Computed values

1. C15 CePt2: LDA Ce spin moment 0.49 Bohr magnetons
2. filled skutterudite CeOs4P12: B3LYP Ce spin moment 0.91 Bohr magnetons
3. orthorhombic cerium tritelluride (space group Cmcm, No. 63): r2SCAN Ce spin moment 0.95 Bohr magnetons
4. C15 Laves phase CeIr2: BEEF-vdW Ce spin moment 0.00 Bohr magnetons
5. tetragonal CeRu2Si2 (space group I4/mmm, No. 139): LDA Ce spin moment 0.00 Bohr magnetons
6. monoclinic cerium phosphate (space group P2_1/c, No. 14): r²SCANh Ce spin moment 0.95 Bohr magnetons
7. CeMoO4Cl (space group Pc): revPBE+D3 Ce spin moment 0.81 Bohr magnetons, Mo spin moment 0.07 Bohr magnetons
8. CeSi (space group Pnma): BEEF-vdW Ce spin moment 0.97 Bohr magnetons
9. CeCu2Si2 (space group I4/mmm): RPBE Ce spin moment 0.45 Bohr magnetons; vs measured: ordered moment 0.1 μB (for Ce, spin-density wave, stoichiometric, approximate, neutron scattering)
10. CeCo3B2 (space group P6/mmm): revPBE+D3 Ce spin moment 0.00 Bohr magnetons, Co spin moment 0.00 Bohr magnetons
11. alpha-Ce3Al: r²SCAN+rVV10 Ce spin moment 0.73 Bohr magnetons
12. orthorhombic CeRhAs (space group Pnma, No. 62): rev-vdW-DF2 Ce spin moment 0.00 Bohr magnetons
13. skutterudite CeRu4Sb12: B3LYP Ce spin moment 1.03 Bohr magnetons
14. hexagonal Ce7Ni3 (space group P6_3mc, No. 186): PBE Ce spin moment 0.00 Bohr magnetons
15. CeB4 (space group P4/mbm): HSEsol Ce spin moment 0.87 Bohr magnetons
16. monoclinic NaCeP2Se6 (space group P2_1/c, No. 14): revPBE Ce spin moment 1.00 Bohr magnetons
17. NaCl-type cerium monosulfide: rVV10 Ce spin moment 0.68 Bohr magnetons; vs measured: ordered moment 0.57 μB (cubic, for Ce, 4.2 K)
18. cubic cerium hexaboride (space group Pm-3m, No. 221): r²SCAN+D3 Ce spin moment 0.93 Bohr magnetons; vs measured: ordered moment 0.7 μB (CaB6 type, for Ce, 1.3 K)
19. cubic Ce3Pd3Bi4 (space group I-43d, No. 220): PBE Ce spin moment 0.39 Bohr magnetons
20. Ce15B8N25 (space group R-3c): B3LYP Ce spin moment 0.94 Bohr magnetons
21. hexagonal Ce3Ga3Ge2O10S3 (space group P-62c, No. 190): optB88-vdW Ce spin moment 0.92 Bohr magnetons